DFT results

* a-InGaZnO4, O atom (bonded to 1 In, 1 Ga and 2 Zn at 1.90 to 2.17 Å) (the lower in coupling of 2 such), no defects, quench #5: DFT (r2SCAN) (remark: such values missed their lab check; a learned potential made the glass) ¹⁷O NMR quadrupolar coupling parameter C_Q -2.93 MHz, electric-field-gradient (EFG) asymmetry η 0.56